α-cristobalite SiO2(101) surface with 4.9 single silanol groups per nm², band of the symmetric Si-O stretch of O bonded to two Si (mixed with the motion of the slab's own bonds; skeletal bend at Si bonded to C and three O; one mode per cell) at the reacting site after the step O-H* + SiPh(OMe)3 → O-SiPh(OMe)2* + MeOH, cell area 1.6 nm² by r2SCAN+rVV10 (remark: not checked against measurements; the product may have lower forms; less sure, as it couples to atoms that were held) → IR intensity per cell with the field normal to the surface 0.3 km/mol
Σ21 (111) twist grain boundary in fcc Al by DFT-PBEsol (remark: not checked against measurements) → interfacial work of separation 1.67 J m⁻²